Simulation summary

LDA run on Ni7Rh [No. 225] finished: vL (polycrystal) = 6.370 km/s, isotropic aggregate VS = 3.386 km/s, elastic Debye temperature θD = 513.9 K
optB86b-vdW run on Sr3SnSe [Pm-3m] finished: vL (polycrystal) = 3.743 km/s, isotropic aggregate VS = 2.193 km/s, elastic Debye temperature θD = 214.6 K
PET-OMAD-S (machine-learned potential) run on BaSrHgSi [F-43m] finished: vL (polycrystal) = 3.162 km/s, isotropic aggregate VS = 1.833 km/s, elastic Debye temperature θD = 194.2 K
MACE-MPA-0 (machine-learned potential) run on GaCoFeTi [No. 216] finished: vL (polycrystal) = 6.313 km/s, isotropic aggregate VS = 3.514 km/s, elastic Debye temperature θD = 504.6 K